Computed values

single Ca atom on unsupported single-vacancy (SV) graphene, one C removed and the 3 vacancy-edge atoms exchanged for N, at its adsorption site; r2SCAN+rVV10; net atomic charge of Ca from Bader analysis 1.51 e; Hirshfeld moment on Ca 0.00 Bohr magnetons; total spin magnetic moment 0 Bohr magnetons; r_min(Ca–N) 2.17 Å
fluorite calcium fluoride, vacancy on the calcium sublattice complexed with an interstitial hydrogen atom, charge -1, atom: Ca with 8 F at 2.25 to 2.41 Å, 3.8 Å from the defect; r2SCAN; net Bader charge on Ca in the ground state 1.69 e; change in Ca Bader charge relative to the perfect crystal 0.00 e